- 4H-SiC (P63mc), interstitial Ir, 4H polytype, charge 0, spin 1/2, about C1 symmetry, nucleus: Si with 4 C at 1.77 to 1.89 Å, 1.77 Å from the atom with the most spin: r2SCAN on HSE06 geometries site spin magnetisation (Voronoi-cell integration) 0.026 electrons
- monoclinic HfO2 (P21/c), Sr on Hf's site next to interstitial Cu, charge 0, spin 1/2, about C1 symmetry, nucleus: Hf with 7 O at 2.04 to 2.29 Å, 3.77 Å from the atom with the most spin: PBEsol on HSE06 geometries site spin magnetisation (Voronoi-cell integration) 0.004 electrons